DFT results

(2×1) Si(100) with H on every dimer atom, one each, plus 3.4 adsorbed HF per nm², 1.18 nm² supercell; r2SCAN+rVV10 (remark: a rebuilt layer, which a real surface needn't reach; this method missed its lab check on level shifts); valence band maximum of the slab's upper half relative to vacuum: -5.82 eV; LUMO level of the upper half of the slab relative to vacuum: -4.23 eV
hydroxylated (-111) surface of monoclinic HfO2, bearing 2.3 terminal and 2.3 bridging OH groups per square nanometre, reaction Ni(CO)4 → Ni(CO)3* + CO (neutral ligand's displacement), 1.31 nm² supercell; RPBE//r2SCAN+rVV10 (remark: not checked against measurements); E_a (relative to the adsorbed state): 1.18 eV; transition-state energy relative to the separated reactants: 1.67 eV; activation energy of the reverse reaction starting from the adsorbed products: 0.19 eV; ΔE‡_overall, largest rise from any state to a subsequent one, desorption step included: 1.67 eV
amorphous mixed oxide of indium, gallium and zinc in the atomic proportions 1:2:1, Ga atom (neighbours O at 1.83, 1.83, 1.87 and 1.90 Å; nearest metal Ga at 3.10 Å), defect-free, melt-quenched sample 5; r2SCAN ΔSCF (remark: not checked against measurements; a learned potential made the glass); Ga 2p BE shift vs. mean Ga BE of the defect-free film: 0.21 eV
zircon-type ZrSiO4, V_{Zr} center, spin magnetic moments of 0 and 1 μB in charge states -2 and -3, respectively; r2SCAN (remark: a lower electronic state was found; one charge is never the lowest (negative U); such energies were too low in their lab check); vertical optical transition energy for electron ionization at q = -3: 5.08 eV; vertical emission energy for radiative hole capture at charge state -3: 0.16 eV